Computed values

With DFT (PBEsol), we obtain for the (1 1 1) surface plane of Sc$_2$CrH$_6$ (Fm$\bar{3}$m) (11.2 Å film) an E$_{vac}$ − E$_{CBM}$ of 2.3 eV. With HSE06 hybrid DFT, we obtain for the (1 0 0) surface plane of ordered Mg$_{0.5}$Zn$_{0.5}$O (P$\bar{4}$m2) (8.1 Å film) a surface formation energy of 1.2 J m⁻². Calculations on the (10$\bar{1}$0) surface plane of LaRuIn (P$\bar{6}$2m) (19.3 Å film) with HSE06 hybrid DFT yield a calculated VBM–CBM gap of 0.0 eV. With DFT (PBEsol), we obtain for the (11-20) surface of In5AsSb4 (R-3m) (8.4 Å film) a DOS within ~0.2 eV of E$_F$ of 0.599 states/eV per atom.